Computed values

Calculations on MoO2Cl2 adsorbed on a full inhibitor layer of HCOOH (bound by HCOOH + OH* → CHO2* + H2O; 4.1 per nm²), less one molecule per cell, on amorphous SiO2 with 4.1 OH per nm² (1.45 nm² cell, gas at 10 Pa) with transition-state theory on HSE06-D3(BJ)//r²SCAN+rVV10 (remark: not checked against measurements; one patch of a glass that a learned potential made; the slab has a lower form; with estimated vibrations) yield a log10 of the equilibrium fractional coverage by the intact molecule, ignoring reactions (400 °C) of -5.5. Calculations on the gas-phase dissociative ionization e⁻ + Zr(MeCp)2Me(OMe) → Zr(MeCp)2Me⁺ + OCH3 + 2 e⁻ with PBE0-D3(BJ)//ωB97X-D3(BJ) (remark: not checked against measurements) yield a thermochemical threshold energy at 0 K of 9.68 eV. Calculations on Cl substituting for Si at the coincidence interface of tetragonal WSi2(110) with Si-terminated 3C-SiC(111) (A = 0.71 nm² per solute, coincidence lattice of 4:9 surface meshes, azimuthal rotation 0.2°, SiC strained by -1.7% and -2.5%) with PBEsol (remark: not checked against measurements; an idealized interface, with no sites tried inside the SiC) yield a segregation energy from a substitutional site in bulk WSi2 (negative if bound) (most stable site) of -3.10 eV. Calculations on a 4-layer stack of MoS2 in AbA BcB CaC AbA stacking (sites lettered from the bottom, anions in capitals, doped by two symmetric gates, carriers at 300 K, atoms held fixed) with r²SCAN+rVV10 (remark: not checked against measurements; rough if the carriers fill a light pocket) yield a Fermi level minus the valence band maximum with 3×10¹³ holes per cm² of -85 meV, a Fermi level minus the valence band maximum with 1×10¹³ holes per cm² of -20 meV, a Fermi level minus the valence band maximum with 0.3×10¹³ holes per cm² of 23 meV, a Fermi level minus the conduction band minimum with 0.3×10¹³ electrons per cm² of -42 meV, a Fermi level minus the conduction band minimum with 1×10¹³ electrons per cm² of -13 meV and a Fermi level minus the conduction band minimum with 3×10¹³ electrons per cm² of 22 meV. Calculations on initially bare monoclinic ZrO2(-111), after adsorbing 3.0 HCl per nm² (1.33 nm² cell) with HSE06//r²SCAN+rVV10 yield a highest occupied level of the slab (relative to vacuum) of -8.01 eV and a lowest unoccupied level of the slab (relative to vacuum) of -2.93 eV. With r²SCAN+rVV10//rev-vdW-DF2, we obtain for PtSi(101) surface (Pnma) (outer planes as cut: Pt/Pt/Si/Si at depths of 0.0/0.1/0.2/0.9 Å, axes: 5.7 × 3.6 × 6.0 Å) (remark: not checked against measurements) a work function of 5.13 eV. When PtSi (Pnma) is measured, the work function is 4.97 eV. Calculations on the reaction SbH3(g) → SbH2* + H* (dissociative adsorption) at facing atoms of two dimer rows (bare Si and bare Si) on Si (001) 2x1 (clean surface) (simulation box cross-sectional area: 2.36 nm2) with r²SCAN+rVV10 (remark: a state with two lone dangling bonds may have a lower, spin-polarized form) yield a zero-point correction to the reaction energy (from the separated reactants to the product) of 0.08 eV. With scalar-relativistic r²SCAN, we obtain for an isolated pair of neutral Sc and Tc atoms (lowest electronic state found) an energy of the next electron configuration found above the lowest (0.25 Å apart) of 0.94 eV, an energy of the next electron configuration found above the lowest (0.3 Å apart) of 0.27 eV, an energy of the next electron configuration found above the lowest (0.4 Å apart) of 0.11 eV, an energy of the next electron configuration found above the lowest (0.45 Å apart) of 0.30 eV, an energy of the next electron configuration found above the lowest (1.5 Å apart) of 0.50 eV and an energy of the next electron configuration found above the lowest (1.6 Å apart) of 0.05 eV. With r²SCAN+rVV10, we obtain for one Sn atom on suspended single-layer 1T-ZrS₂ with a closest-spaced pair of V_S, one per face (activated state for permeation through the membrane) (remark: the spin state depends on the k-mesh) a Hirshfeld moment of Sn of 0.00 μB and a net spin moment of 2 μB. With rev-vdW-DF2 on r²SCAN+rVV10 geometries, we obtain for the reaction Hf-O + CH3OH → Hf-OCH3 + H-O of one molecule with one Hf-O bond in HfO₂ with an amorphous structure (at one 2.4 Å bond chosen for a low-lying TS, where the attacked Hf has 6 O neighbors and the leaving O has 4 Hf, at 88°, 122° and 132° to the bond) (remark: barely checked against measurements; a learned potential made the glass; other bonds change too; probably about 0.2 eV too low, to judge by coupled cluster on molecules; the search is unsure in glasses with a metal; the attacked bond doesn't fully break) a transition-state energy (relative to the free gas and the empty glass) of 1.05 eV and an activation barrier (from the molecule's lowest state beside the bond) of 0.93 eV. Calculations on bis(ethylbenzene)molybdenum adsorbed on a full inhibitor layer of 3-hexyne (bound by hexyne → C6H9* + ½ H2; 3.3 per nm²) on clean molybdenum (110) surface (1.54 nm² of surface per supercell) with transition-state theory on rev-vdW-DF2//r²SCAN+rVV10 (remark: not checked against measurements; a structure isn't fully relaxed; with estimated vibrations) yield a Arrhenius activation energy of molecular desorption (250 °C) of 0.61 eV, a log10 of the rate constant of molecular desorption in s⁻¹ (150 °C) of 11.1 and a log10 of the rate constant of molecular desorption in s⁻¹ (250 °C) of 12.6. With PBE0-D3(BJ), we obtain for the gas-phase reaction AlMe3 → AlMe2 + Me (remark: not checked against measurements) a bond dissociation enthalpy at 298 K of 332.0 kJ/mol and a reaction entropy at 298 K and 1 bar of 150 J/(mol K).